First-principles data

rSCAN run on A15 V3Sn (Pm-3n) finished: near-Fermi-level density of states (DOS, window half-width ≈ 0.2 eV) = 1.462 states/eV per atom
MS0 run on monoclinic MnMg2IBr5 (Cm, no. 8), ↑↓↑↓ spin stacking of (110) planes finished: calculated band gap Eg = 3.2 eV
HSE06+D3 run on monoclinic PtTiZr2S8 (P2/m, no. 10), ε_[010] = +3.6%, uniaxial finished: calculated band gap Eg = 1.2 eV
v2-sregTM run on triclinic C10H8Cl2AgI2N2 (P-1, no. 2), (001) plane strained biaxially by -3.6% finished: near-Fermi-level density of states (DOS, window half-width ≈ 0.4 eV) = 0.110 states/eV per atom
SCAN run on orthorhombic MoVTi2S8 (Pmm2, no. 25) (remark: doubtful: it includes the strain energy of another functional's geometry) finished: formation energy from the elements = -1.1 eV/atom
SCAN run on orthorhombic MnV (Imma, no. 74) (remark: doubtful: it includes the strain energy of another functional's geometry) finished: formation energy from the elements = -0.1 eV/atom
HSE06 run on MnS (P42/mnm) finished: calculated band gap Eg = 3.3 eV
PET-MAD-S 1.6 (machine-learned potential) run on TaNbN2 (Pc) finished: formation energy from the elements = -1.3 eV/atom
r2SCAN run on Ta2Nb3Pt (Cmmm) finished: calculated density = 13.27 g/cm³, mean nearest-neighbour distance = 2.795 Å, a = 4.627 Å, b-axis length = 13.51 Å, cell parameter along the c axis = 3.346 Å, avg. NN distance at the Pt site (14 neighbors) = 3.012 Å
PBEsol run on monoclinic TlKO (C2/m, no. 12) finished: harmonic average of the effective mass of holes over crystal directions = 1.513 m₀
r2SCAN run on rhombohedral SnSi7C2Ge6 (R3m, no. 160), (0001) plane strained biaxially by +1.6% finished: strain component in the direction normal to (0001) = -0.526 %
PET-OMat-S (machine-learned potential) run on NiAu2AgIn2 (R3m) finished: C11 = 72.24 GPa, C12 = 79.82 GPa, C13 = 78.66 GPa, C33 = 95.04 GPa, C44 = 10.20 GPa